Calculated properties

a-Al2O3 slab with 7.2 surface OH per nm², reaction Mo(CO)6 → Mo(CO)5* + CO at a full inhibitor layer of benzenethiol (bound by PhSH + OH* → C6H5S* + H2O; 2.7 per nm²), 1.11 nm² cell, gas at 10 Pa / transition-state theory on HSE06-D3(BJ)//r²SCAN+rVV10 (remark: not checked against measurements; an unconfirmed saddle; one patch of a glass that a learned potential made; the slab has a lower form; with estimated vibrations) / log10 of the net rate per site in s⁻¹ at 150 °C, for this reaction in the absence of competing ones: -22.2 / log10 of the net rate per site in s⁻¹ at 250 °C, for this reaction in the absence of competing ones: -18.0 / log10 of the net rate per site in s⁻¹ at 350 °C, for this reaction in the absence of competing ones: -15.2
bare (111) face of copper, reaction [C6H5N]H* + RuO4 → [C6H5N]ORuO2(OH)* at a full inhibitor layer of aniline (bound by aniline → C6H6N* + ½ H2; 5.4 per nm²), less one molecule per cell,, 1.48 nm² cell, gas at 10 Pa / transition-state theory on r²SCAN+rVV10 (remark: not checked against measurements; the adsorbed precursor is ionized, so this holds only at about one per cell; with estimated vibrations) / log10 of the net rate per site in s⁻¹ at 150 °C, for this reaction in the absence of competing ones: -3.3 / log10 of the net rate per site in s⁻¹ at 250 °C, for this reaction in the absence of competing ones: -2.5 / log10 of the net rate per site in s⁻¹ at 350 °C, for this reaction in the absence of competing ones: -2.0
amorphous SiO2 with 4.1 OH per nm², reaction O-H* + HfCl4 → O-HfCl3* + HCl at a full inhibitor layer of dichlorodimethylsilane (bound by SiMe2Cl2 + H* → SiC2H6Cl* + HCl; 2.8 per nm²), 1.45 nm² cell, gas at 10 Pa / transition-state theory on HSE06-D3(BJ)//r²SCAN+rVV10 (remark: not checked against measurements; one patch of a glass that a learned potential made; the slab has a lower form; with estimated vibrations) / log10 of the net rate per site in s⁻¹ at 150 °C, for this reaction in the absence of competing ones: -2.4 / log10 of the net rate per site in s⁻¹ at 250 °C, for this reaction in the absence of competing ones: -2.1 / log10 of the net rate per site in s⁻¹ at 350 °C, for this reaction in the absence of competing ones: -1.8
a-Si3N4 with an areal density of 4.3 per nm² for NH2 and 4.3 per nm² for NH, reaction N-H* + Mo(cht)(CO)3 → N-Mo(CO)3(cht·H)* (Mo(cht)(CO)3 = tricarbonyl(cycloheptatriene)molybdenum), 1.16 nm² cell, gas at 10 Pa / transition-state theory on optB88-vdW//r²SCAN+rVV10 (remark: r2SCAN+rVV10 missed its lab check on sticking probabilities; a higher saddle may lie on the way; a lower path may exist; its edge-sharing tetrahedra may be unusually reactive; one patch of a glass that a learned potential made; the product can fall back, so it assumes a further step that takes 1 s; the slab has a lower form; with estimated vibrations) / log10 of the net rate per site in s⁻¹ at 150 °C, for this reaction in the absence of competing ones: -16.6 / log10 of the net rate per site in s⁻¹ at 250 °C, for this reaction in the absence of competing ones: -16.3 / log10 of the net rate per site in s⁻¹ at 350 °C, for this reaction in the absence of competing ones: -16.0 / log10 of the net rate per site in s⁻¹ at 450 °C, for this reaction in the absence of competing ones: -15.8
bare (110) face of tungsten, reaction Hf(NMe2)4 → Hf(NMe2)3* + NMe2* (Hf(NMe2)4 = tetrakis(dimethylamido)hafnium) at a full inhibitor layer of acetic acid (bound by AcOH → C2H3O2* + ½ H2; 7.4 per nm²), less one molecule per cell,, 1.48 nm² cell, gas at 10 Pa / transition-state theory on optB88-vdW//r²SCAN+rVV10 (remark: not checked against measurements; from a constrained structure, not a true saddle; the final products' energy is unknown; the inhibitors move aside, over an unknown barrier; with estimated vibrations) / log10 of the net rate per site in s⁻¹ at 150 °C, for this reaction in the absence of competing ones: -47.6 / log10 of the net rate per site in s⁻¹ at 250 °C, for this reaction in the absence of competing ones: -39.9 / log10 of the net rate per site in s⁻¹ at 350 °C, for this reaction in the absence of competing ones: -34.6
bare (110) face of molybdenum, reaction Mo(NtBu)2(NMe2)2 → Mo(NtBu)2(NMe2)* + NMe2* (Mo(NtBu)2(NMe2)2 = bis(tert-butylimido)bis(dimethylamido)molybdenum) at a full inhibitor layer of butanethiol (bound by BuSH → C4H9S* + ½ H2; 5.9 per nm²), less one molecule per cell,, 1.54 nm² cell, gas at 10 Pa / transition-state theory on r²SCAN+rVV10 (remark: not checked against measurements; a structure isn't fully relaxed; a surface atom is drawn up, over an unknown barrier; from a constrained structure, not a true saddle; its electronic state is in doubt; the final products' energy is unknown; with estimated vibrations) / log10 of the net rate per site in s⁻¹ at 150 °C, for this reaction in the absence of competing ones: -68.7 / log10 of the net rate per site in s⁻¹ at 250 °C, for this reaction in the absence of competing ones: -57.0 / log10 of the net rate per site in s⁻¹ at 350 °C, for this reaction in the absence of competing ones: -49.0
TiN(100) (clean surface), reaction [C4H4N]* + MoO2Cl2 → Cl* + [C4H4N]MoO2Cl* at a full inhibitor layer of pyrrole (bound by pyrrole → C4H4N* + ½ H2; 3.9 per nm²), 1.78 nm² cell, gas at 10 Pa / transition-state theory on rev-vdW-DF2//r²SCAN+rVV10 (remark: not checked against measurements; its electronic state is in doubt; other bonds change too; the product can fall back, so it assumes a further step that takes 1 s; with estimated vibrations) / log10 of the net rate per site in s⁻¹ at 250 °C, for this reaction in the absence of competing ones: -2.4 / log10 of the net rate per site in s⁻¹ at 400 °C, for this reaction in the absence of competing ones: -5.0 / log10 of the net rate per site in s⁻¹ at 550 °C, for this reaction in the absence of competing ones: -6.9
a-HfO2 slab with 6.7 surface OH per nm², reaction HfCp2Cl2 → Hf(C5H5)2Cl* + Cl* (HfCp2Cl2 = dichlorobis(cyclopentadienyl)hafnium), 1.19 nm² cell, gas at 10 Pa / transition-state theory on optB88-vdW//r²SCAN+rVV10 (remark: r2SCAN+rVV10 missed its lab check on sticking probabilities; a lower path may exist; one patch of a glass that a learned potential made; the product can fall back, so it assumes a further step that takes 1 s) / log10 of the net rate per site in s⁻¹ at 150 °C, for this reaction in the absence of competing ones: -2.4 / log10 of the net rate per site in s⁻¹ at 250 °C, for this reaction in the absence of competing ones: -2.5 / log10 of the net rate per site in s⁻¹ at 350 °C, for this reaction in the absence of competing ones: -4.3 / log10 of the net rate per site in s⁻¹ at 450 °C, for this reaction in the absence of competing ones: -5.7
Cu2O(100) with 5.6 bridging OH per nm² (a model of copper's native oxide), reaction O-H* + HfCl4 → O-HfCl3* + HCl at a full inhibitor layer of butylphosphonic acid (bound by BuPO3H2 + OH* → PC4H10O3* + H2O; 5.6 per nm²), less one molecule per cell,, 1.43 nm² cell, gas at 10 Pa / transition-state theory on r²SCAN+rVV10 (remark: not checked against measurements; from a constrained structure, not a true saddle; the reference layer relaxed to a lower form; the true top may be higher; with estimated vibrations) / log10 of the net rate per site in s⁻¹ at 150 °C, for this reaction in the absence of competing ones: -7.2 / log10 of the net rate per site in s⁻¹ at 250 °C, for this reaction in the absence of competing ones: -5.9 / log10 of the net rate per site in s⁻¹ at 350 °C, for this reaction in the absence of competing ones: -4.9
amorphous Ta2O5 with 4.7 OH per nm², reaction O-H* + MoO2(acac)2 → O-MoO(OH)(acac)2* (MoO2(acac)2 = bis(acetylacetonato)dioxomolybdenum), 1.27 nm² cell, gas at 10 Pa / transition-state theory on optB88-vdW//r²SCAN+rVV10 (remark: r2SCAN+rVV10 missed its lab check on sticking probabilities; one patch of a glass that a learned potential made; the product can fall back, so it assumes a further step that takes 1 s; the slab has a lower form; with estimated vibrations) / log10 of the net rate per site in s⁻¹ at 150 °C, for this reaction in the absence of competing ones: -11.6 / log10 of the net rate per site in s⁻¹ at 250 °C, for this reaction in the absence of competing ones: -9.5 / log10 of the net rate per site in s⁻¹ at 350 °C, for this reaction in the absence of competing ones: -9.5 / log10 of the net rate per site in s⁻¹ at 450 °C, for this reaction in the absence of competing ones: -10.7
bare (0001) face of ruthenium, reaction MoO2Cl2 → MoO2Cl* + Cl* at a full inhibitor layer of acetic acid (bound by AcOH → C2H3O2* + ½ H2; 7.6 per nm²), 1.57 nm² cell, gas at 10 Pa / transition-state theory on r²SCAN+rVV10 (remark: not checked against measurements; the adsorbed precursor is ionized, so this holds only at about one per cell; the inhibitors move aside, over an unknown barrier; the product can fall back, so it assumes a further step that takes 1 s; with estimated vibrations) / log10 of the net rate per site in s⁻¹ at 250 °C, for this reaction in the absence of competing ones: -15.5 / log10 of the net rate per site in s⁻¹ at 400 °C, for this reaction in the absence of competing ones: -15.0 / log10 of the net rate per site in s⁻¹ at 550 °C, for this reaction in the absence of competing ones: -14.7
amorphous MoO3 with 4.1 OH per nm² (a model of molybdenum's native oxide), reaction SiMe3(NMe2) → SiMe3* + NMe2* (SiMe3(NMe2) = (dimethylamino)trimethylsilane), 1.46 nm² cell, gas at 10 Pa / transition-state theory on r²SCAN+rVV10 (remark: this method missed its lab check on sticking probabilities; a lower, reacted state exists; an electron probably moves on adsorption; one patch of a glass that a learned potential made; the adsorbed molecule is an ion; the product can fall back, so it assumes a further step that takes 1 s; with estimated vibrations) / log10 of the net rate per site in s⁻¹ at 150 °C, for this reaction in the absence of competing ones: -6.6 / log10 of the net rate per site in s⁻¹ at 250 °C, for this reaction in the absence of competing ones: -5.9 / log10 of the net rate per site in s⁻¹ at 350 °C, for this reaction in the absence of competing ones: -5.9 / log10 of the net rate per site in s⁻¹ at 450 °C, for this reaction in the absence of competing ones: -7.0